{"formula": "Br-modified Mo(110) (7.2 Br nm⁻² added to the bare surface)", "case": "recoil ejection of Br from the surface, outermost Br atom with 3 Br-Mo bonds to the surface, 3.983 eV recoil along the outward surface normal, 0.84 nm² cell, 0 K, single trajectory", "xc": "r2SCAN molecular dynamics", "remark": "the fragment may still share charge with the slab where its flight was stopped", "Br restoring force (t = 17.1 fs) [eV/Å]": 1.68, "Br restoring force (t = 37.1 fs) [eV/Å]": 1.50, "Br restoring force (t = 60.4 fs) [eV/Å]": 1.16, "Br restoring force (t = 82.91 fs) [eV/Å]": 0.87, "Br restoring force (t = 114.22 fs) [eV/Å]": 0.57, "Br restoring force (t = 149.69 fs) [eV/Å]": 0.35}